Computed values

Pb5O9C2 [P2_1/c] | HSE06 | calculated smallest valence-to-conduction band separation at the same k-point: 4.05 eV